## CSi11 (Pmm2)
r²SCAN+rVV10 results
theoretical band gap: 0.00 eV

## B1 tantalum(IV) carbide, biaxial ε$_{∥}$ = +1.6%, (110) plane
r²SCAN results
remark: doubtful
total energy per atom referenced to zero strain: 11.26 meV per atom

## Sr$_{3}$Si$_{5}$ (P-62m)
PET-OMAD-S (machine-learned potential) results
lowest ω$_{opt}$(Γ) (< 0 if imaginary): 106.9 cm^-1

## tetragonal CuAgBa₂Te₂F₂ (P-4m2, #115), 1 GPa
r²SCAN results
volume strain ε$_{V}$: -1.990 %